First-principles data

We ran PBE+D3(BJ) on titanium nitride (TiN) (I4/mmm) and found that its electronic density of states near the Fermi level (within about 0.2 eV) is 0.583 states/eV per atom, its Fermi velocity averaged over the Fermi surface is 3.828 10⁵ m/s, its spin polarisation near the Fermi level is -1.99 % and its maximum site-projected spin moment is 0.123 Bohr magnetons.